First-principles data

## GaBP2 [R3m], -0.8% biaxial strain in the (0001) plane
HSE06@PBE results
calculated E_g (direct): 2.070 eV

## WCTe [Cmc21, orthorhombic]
DFT (r2SCAN) results
remark: doubtful: it includes the strain energy of another functional's geometry
formation enthalpy: 0.6 eV per atom

## ordered Cd0.5Zn0.5O [P3m1, trigonal], (0001) in-plane biaxial strain of -0.5%
DFT (PBEsol) results
average volume per atom: 14 Å³/atom

## TiO2 [P21/c, monoclinic], in the HfO2 lattice
hybrid DFT (HSE06) results
remark: doubtful: a control may not isolate what it is meant to, or may not be quite as described
calculated bandgap energy: 4.1 eV
experimental value: unstrained TiO2 (tetragonal): band gap 3.05 eV

## PdZnAl6 [Pmmm, orthorhombic], uniaxial strain ε = -3% along [100]
LDA (VWN) results
near-Fermi-level density of states (DOS, window half-width ≈ 0.2 eV): 0.327 states/eV per atom

## TiCoIrAl [Pmmm, orthorhombic], (010) in-plane biaxial strain of +2%
SevenNet-l3i5 (machine-learned potential) results
E_strained − E_unstrained: 9.148 meV per atom
mean in-plane stress (negative in compression): 5.186 GPa

## SiO2 [Fd-3m, cubic], (110) in-plane biaxial strain of -1%
PET-OMAD-S+D3(BJ) (machine-learned potential) results
E_strained − E_unstrained: 2.596 meV per atom
mean in-plane stress (negative in compression): -2.449 GPa

## ordered Sn0.125Si0.375Ge0.5 [Amm2, orthorhombic], (010) in-plane biaxial strain of -2%
GFN1-xTB (tight binding) results
E_strained − E_unstrained: 7.731 meV per atom
mean in-plane stress (negative in compression): -2.545 GPa

## ScGa3O6 [R3]
DFT (PBEsol) results
hole conductivity effective mass (directional harmonic mean): 1.880 m_0

## Sr3HfSn2O9 [P4/mmm, tetragonal]
DFT (PBEsol) results
calculated bandgap energy: 2.0 eV

## CaCdSn [P-62m]
DFT (PBE) results
average volume per atom: 27 Å³/atom

## MgRuO3 [R-3, rhombohedral]
DFT (PBEsol) results
remark: doubtful: it includes the strain energy of another functional's geometry
formation enthalpy: -1.6 eV per atom